harmonic transition-state theory on rev-vdW-DF2 gives (CH3)2NNH2* → N(CH3)2* + NH2* on Rh(111) precovered with 6.0 N atoms/nm² (1.01 nm² cell) (remark: this method missed its lab check on clean surfaces' barriers; the layer has a lower arrangement that the search missed; the layer rearranges into a higher form than its reference, and a lower one may exist) a log10 of the rate constant of the forward reaction in s⁻¹ at 200 °C of 7.9, a log10 of the rate constant of the forward reaction in s⁻¹ at 300 °C of 9.0, a log10 of the rate constant of the forward reaction in s⁻¹ at 400 °C of 9.9 and a lg(k_rev/s⁻¹) at 300 °C, site-normalised, unit coverages of 5.1.